Calculated properties

compound, symmetry, case, theory, remark, electron band mass [mₑ], measured
KLaHf2O6, Fm-3m, -, GGA-PBE, -, 3.31, -
Ba2ZrTiO6, "P4/mmm, #123", -, GGA-PBEsol, doubtful, 0.66, -
AgCuCr2O4, "C2/m, #12", -, WC+U, doubtful, 0.70, -
CsNbWO6, "Imma, #74", (100) plane strained biaxially by +1.5%, r²SCAN, -, 0.80, -
YGaAl4N6, "Cm, #8", (100) plane strained biaxially by +3%, GGA-PBEsol, -, 0.25, -
GaAlAsSb, "P3m1, #156", -, GGA-PBEsol, -, 0.10, -
rutile TiO2, -, -, GGA-PBEsol, doubtful, 0.83, "TiO2 (anatase, I41/amd): electron mass 1 m_e (single crystal)"
Bi2In4SeTe8, "Cm, #8", -, r2SCAN+rVV10, doubtful: the gap is so narrow that the bands may be inverted, 0.18, -
AlB2N3, "Cmc21, #36", 4 GPa, GLLB-SC, -, 0.89, -
SnGeSi6O16, "C2, #5", "(010) biaxial strain, ε_∥ = +2%, ε_⊥ = 0", GGA-PBE, -, 0.82, -
half-Heusler HfPtGe, "F-43m, #216", -, GLLB-SC, -, 0.87, -
Al2AsP, "P21/m, #11", using the Ga2AsP cell parameters, GGA-PBE, doubtful, 0.21, -
Zn2Cd3Sn3O8, "C2, #5", -, PBE+D3, -, 0.91, -
ScBa2NbO6, "P4/mmm, #123", -, GGA-PBEsol, doubtful, 0.43, -
InScO3, "P63/mmc, #194", (0001) plane strained biaxially by -0.75%, rev-vdW-DF2, -, 0.30, -
ScInSiGeO7, "P1, #1", -, r²SCAN, -, 0.45, -
Mg2ZnO3, "P3m1, #156", (0001) plane strained biaxially by +1.6%, LDA, -, 0.32, -
Sn3N4, P31c, -, GGA-PBEsol, -, 0.10, -
Ga2B2N3P, "Cm, #8", -, RPBE, -, 0.33, -
Pb2SeTe, "R-3m, #166", -, GGA-PBE, -, 0.13, -
B2NP, P-6m2, -, rev-vdW-DF2, -, 0.12, -
Ca2ScNbO6, "Pmm2, #25", -, GGA-PBEsol, doubtful, 0.96, -
CsGeI2Br, "Pmmm, #47", +1% strain applied along the [100] axis, GGA-PBEsol, -, 0.19, -
InSc3O6, "Cm, #8", (010) plane strained biaxially by +2.4%, GGA-PBEsol, -, 0.58, -